* KLi2P (Pmmn): r²SCAN (remark: doubtful) hole mass (harmonic mean over directions) 0.574 m_e